Computed values

| Compound | Space group | Method | Result |
|---|---|---|---|
| Ni4Co2PdSe12 | C2/m | r2SCAN+rVV10 | resistivity × MFP, worst axis 36.0 ×10⁻¹⁶ Ω m² |
| triclinic K2ZnCr4O14·2H2O | P-1 | r2SCAN meta-GGA | energy separation between the two highest valence bands 0.00 eV |